1. Sn2ZnCdSb4 (space group I-4): r2SCAN+rVV10 bulk modulus B 47 GPa
2. Cu2MgGeSe4 (space group I-42m): r2SCAN+rVV10 with independent particles and HSE06's gap, where absorption reaches 1 per μm photon energy at α = 1 × 10⁴ cm⁻¹ 1.29 eV
3. orthorhombic perovskite ZrSrO3 (space group Pnma): Boltzmann equation in r2SCAN off-diagonal share of the lattice thermal conductivity at 300 K from r2SCAN Boltzmann transport 16.00 %, max-to-min anisotropy ratio of the phonon thermal conductivity at 300 K from r²SCAN BTE calculations 1.06, smallest principal value of the lattice thermal conductivity tensor at 300 K from the Boltzmann transport equation with r²SCAN 3.67 W/(m·K), average relative linewidth ⟨Γ/ω⟩ at 300 K from the r2SCAN phonon Boltzmann equation 3.20 %, κl,avg (300 K, phonon BTE, r2SCAN) 3.76 W/(m·K); vs measured: thermal conductivity = 0.0226 W/(cm K) (ceramic, 298.2 K, 88% dense)
4. CrScO4 (space group Cmmm): r2SCAN+U magnetic moment 0.2 μB/atom
5. anatase (TiO2): r2SCAN high-frequency dielectric constant 6.01, minimum optical phonon frequency at q = 0 137 cm^-1, maximum zone-center phonon frequency with LO-TO splitting 860 cm^-1, lowest polar phonon frequency 238 cm^-1, Δn(0) 2.36; vs measured: electronic permittivity = 6.25 (anatase, at 600 nm)
6. HfTiCN (space group R3m): Eliashberg theory (on r2SCAN's linear response, with PBEsol's spin-orbit correction) coherence length ξ of the defect-free superconductor from r2SCAN, with any correction for spin-orbit interaction 324 nm, product λ⟨ω²⟩ of EPC constant and mean square phonon frequency in r2SCAN, with any SOC correction 1071 meV², r2SCAN logarithmically averaged phonon energy ħω_log, with the spin-orbit coupling correction if any 36.2 meV
7. Co3Fe2Ge (space group P-3m1): r2SCAN G 108 GPa, Young's modulus E 274 GPa
8. Cs2Au4Cd5 (space group Fmmm): r2SCAN density 8.31 g/cc, energy above the convex hull of competing phases 34 meV per atom, cohesive energy per atom 2.09 eV atom⁻¹, Fermi-level density of states 0.25 per eV per atom
9. Cu2ZnIn2S5 (space group Cm): r2SCAN, of the electrons alone, at long wavelengths birefringence 0.057, RI 2.851
10. Sn2La2O7 (space group Fd-3m): r2SCAN with independent particles and HSE06's gap, at 589 nm refractive-index anisotropy Δn at 589 nm (when below the direct energy gap) 0.000, refractive index n at 589 nm (below the direct band gap) 2.02
11. monoclinic MoY2O6: r2SCAN0 calculated minimum direct energy gap 4.61 eV, density 5.43 g/cc, energy above the convex hull of competing phases -45 meV per atom
12. Tl2Hg2Ba (space group P42/mnm): Meep, on r2SCAN+rVV10 wire-grid PER at 248 nm 12.9 dB, TM transmittance of the wire-grid polarizer at 248 nm 41 %
13. In2Se (space group P-3m1): r2SCAN+rVV10 calculated band-gap energy 0.0 eV
14. Tm3GeC (space group Cmcm): r2SCAN density 9.47 g/cc, Fermi-level density of states 0.41 per eV per atom
15. ScNdSe3 (space group Pnma): r2SCAN+rVV10 (remark: 4f moments left out) magnetic moment 0.0 μB/atom
16. InAg2Mg (space group Fm-3m): r2SCAN with the coupling to phonons r2SCAN electronic specific heat coefficient γ, including any spin-orbit correction 2.50 mJ/(mol K²)
17. ZnBaB2O5 (space group C2): r2SCAN density 4.27 g/cc, energy above the convex hull of competing phases 9 meV per atom, cohesive energy per atom 5.96 eV atom⁻¹
18. Mg3WN4 (space group Pmn21): HSE06 calculated minimum direct energy gap 4.98 eV
19. BiY3O7 (space group Cmcm): r2SCAN average volume per atom 14 Å³/atom
20. MoHoSr2O6 (space group P21/c): HSE06 (remark: 4f levels left out) calculated band-gap energy 1.3 eV
21. Ni7Ta3 (space group C2/m): r2SCAN+rVV10 calculated band-gap energy 0.0 eV
22. Y3Ge3Si2 (space group P-62m): r2SCAN average volume per atom 21 Å³/atom
23. Rh3Sm2Ge (space group R-3m): r2SCAN, with independent particles extinction coefficient k of the film at 193 nm 2.09, film n at 193 nm 1.43, thickness giving an optical density (OD) of 3 at a wavelength of 193 nm 52 nm
24. zinc-blende BeSe: r2SCAN average volume per atom 17 Å³/atom